DFT results

Task: estimate the first-order quasi-harmonic phonons in HSE06 (with r2SCAN's k-mesh correction) result for defect chalcopyrite HgGa2Te4 in #82.
Answer: HSE06 equilibrium volume at 300 K with phonon contributions 33.06 Å^3/atom and fraction of the positive expansion contribution compensated by NTE modes (mode Grüneisen parameter γ_i < 0) at 300 K, calculated with HSE06 0.00 %